crystal  space group  theory  result
cubic Ge₆Mg₄Rh₇  Im3̄m  r2SCAN  modulus of the germanium nuclear quadrupole coupling e²Qq/h 10.3 MHz; highest Ge NQR frequency 1.72 MHz
Ba2SrRe2N6  C2/m  r2SCAN  volume 19.4 Å^3/atom
monoclinic AcRb₃Se₆Y₂  C2/m  r2SCAN+rVV10  volume 32.1 Å^3/atom
TmNiB4  Pbam  r2SCAN  ħω_p 3.29 eV; Fermi velocity vF (rms) 3.73 ×10⁵ m/s; electrical resistivity times electron MFP 18.0 ×10⁻¹⁶ Ω m²; minimum plasma frequency 2.26 eV; plasma frequency along the direction where it is highest 4.26 eV; resistivity–mean free path product along the best axis 11.2 ×10⁻¹⁶ Ω m²
tetragonal PtRhScY  P4mm  r2SCAN  Bader partial charge averaged over Y sites 1.66 e; Bader partial charge averaged over Sc sites 1.63 e; Bader partial charge averaged over Rh sites -1.59 e; Bader partial charge averaged over Pt sites -1.70 e
Ni4Pt15Cu  P4/mmm  r2SCAN  Bader volume averaged over Ni sites 9.8 Å^3; Bader volume averaged over Pt sites 15.8 Å^3; Bader volume averaged over Cu sites 9.9 Å^3
orthorhombic ordered Ba₁.₅Sr₀.₅Si  Pmc2₁  HSE06  calculated band gap 0.59 eV
cubic HfInMgPd  F4̄3m  r2SCAN  Hf–Pd nearest-neighbor distance 2.91 Å; Mg–In nearest-neighbor distance 2.91 Å; Mg–Pd nearest-neighbor distance 2.91 Å
orthorhombic AgMoNaO₄  Pnma  r2SCAN  hole effective mass along [010] 1.5 m_0; hole effective mass along a 5.5 m_0; c-axis hole mass mh,c 7.6 m_0
Sc3RhPtGa3Ge  P-6  r2SCAN  ε″ (interband, 0.5 eV) 26; ε″ (interband, 0.75 eV) 26; ε″ (interband, 1 eV) 28; ε″ (interband, 1.25 eV) 20; ε″ (interband, 1.5 eV) 25; ε″ (interband, 2 eV) 22
monoclinic Au₆Ge₂Sb  C2/m  r2SCAN  44 component of the elastic stiffness tensor in Voigt notation 16.5 GPa; 55 component of the elastic stiffness tensor in Voigt notation 13.0 GPa; 66 component of the elastic stiffness tensor in Voigt notation 43.2 GPa; 15 component of the elastic stiffness tensor in Voigt notation 0.0 GPa; 25 component of the elastic stiffness tensor in Voigt notation 3.8 GPa; 35 component of the elastic stiffness tensor in Voigt notation -8.7 GPa
tetragonal Al₂Cu₂Sr  P4/nmm  r2SCAN  density of states at the Fermi energy 0.49 per eV per atom
monoclinic As₂Ca₆Cl₃P  C2/m  r2SCAN + spin-orbit coupling  r2SCAN gap with SOC 1.61 eV
Ti4MnPd3  P4/mmm  r2SCAN  Bader volume averaged over Ti sites 10.5 Å^3; Bader volume averaged over Mn sites 16.0 Å^3; Bader volume averaged over Pd sites 20.5 Å^3
monoclinic BaO₃Pt  C2/m  HSE06  calculated minimum direct energy gap 3.76 eV; calculated energy gap including spin-orbit interaction 3.41 eV; calculated direct band gap with SOC 3.62 eV
orthorhombic BrGaS  Pca2₁  r2SCAN  r2SCAN gap without SOC 3.20 eV